Computed values

r2SCAN+rVV10 predicts that C₂₀H₁₄S₂ (space group P-1) has an energy above the convex hull of 172 meV atom⁻¹, a cohesive energy (E_coh) of 5.32 eV/atom and a ρ_calc of 1.41 g/cc.
DFT-r2SCAN predicts that Cr₂Pt₉Sb (space group P4/mmm) has a Sb 5p orbital occupancy per atom of 3.1 and an occupied Sb 5p band center relative to the Fermi level of -5.89 eV.